{"formula": "gaseous PHF", "case": "name: fluorohydridophosphorus", "xc": "G0W0@ωB97X-D3(BJ)//ωB97X-D3(BJ)", "remark": "not checked against measurements", "ionisation energy of occupied level 7, counted from the highest, degenerate levels grouped [eV]": 17.1, "ionisation energy of occupied level 8, counted from the highest, degenerate levels grouped [eV]": 20.7, "ionisation energy of occupied level 9, counted from the highest, degenerate levels grouped [eV]": 21.4, "ionisation energy of occupied level 10, counted from the highest, degenerate levels grouped [eV]": 37.8}